Na₂SeS₄ (C2/c) was studied in HSE06+D3, where its calculated E_gap equals 2.11 eV. Ti7Ir2C6 (R-3m) was studied in r²SCAN, where its magnetic moment per atom equals 0.00 μB/atom. B on Si's site in KTaSi2O7 (P4/mbm) was studied in the study of a defect (r²SCAN, against HSE06's band edges, with one trapped carrier's self-interaction removed), where its dopant formation energy ΔE_f at E_F = E_VBM + E_g/2 equals 0.46 eV. GeSi11C12 (Pm) was studied in r²SCAN+rVV10, where its formation energy from the elements equals -0.26 eV atom⁻¹. The (101) surface of Ca2TaN3 (C2/c) was studied in r²SCAN, where its γ_surf equals 1.21 J m-2. In₄SbAs₃ (Pmn2₁) was studied in r²SCAN+rVV10, where its formation energy from the elements equals -0.30 eV atom⁻¹. Ta₃N₂ (R3̄c) was studied in r²SCAN, where its ρ_calc equals 15.45 g/cc, its energy relative to competing phases equals 101 meV atom⁻¹, its cohesion energy equals 7.75 eV atom⁻¹ and its total density of states (TDOS) at E_F equals 0.45 per eV per atom. Within r²SCAN, Ba3Sr4Ge13 (P21/m) is found to have a bulk modulus B of 47 GPa. Within HSE, NaCu3S2 (Fd-3m) is found to have a calculated minimum vertical gap between the valence and conduction bands of 2.41 eV. Within r²SCAN, antiperovskite Mg₃BiN is found to have a ρ_calc of 5.79 g/cc, an energy relative to competing phases of -12 meV atom⁻¹ and a cohesion energy of 3.08 eV atom⁻¹. NaAl7Cr7Sb8TeO48 (Cmm2) was studied in r²SCAN+U (remark: the magnetic order is undecided), where its magnetic moment per atom equals 0.19 μB/atom. RbCu₂PaS₄ (Ama2) was studied in r²SCAN, where its calculated E_gap equals 0.87 eV. Within r²SCAN, Ag₂Si₂O₅ (Ccc2) is found to have a ρ_calc of 4.48 g/cc, an energy relative to competing phases of 68 meV atom⁻¹ and a cohesion energy of 5.25 eV atom⁻¹. Within r²SCAN, the (210) surface of Sr3Ti2O7 (P4/mmm) is found to have a γ_surf of 1.29 J m-2. Within r²SCAN, Re2RuC (P-6m2) is found to have a magnetic moment per atom of 0.00 μB/atom. Within HSE, Ge4As2Te7 (R3m) is found to have a calculated minimum vertical gap between the valence and conduction bands of 0.50 eV.